r²SCAN predicts that YLuBiO2 [Cmme, orthorhombic] (superlattice with 2/2 periodicity) has a mean distance from Lu to its 4 nearest neighbours of 2.185 Å.